{"compound": "amorphous HfO2 with 6.7 OH per 100 Å² of surface", "system": "hexamethyldisilazane adsorbed, 1.19 nm² cell, gas at 10 Pa", "method": "transition-state theory on optB88-vdW//r2SCAN+rVV10", "remark": "not checked against measurements; one patch of a glass that a learned potential made", "log10 of the equilibrium fractional coverage by the intact molecule, ignoring reactions (250 °C)": -4.0}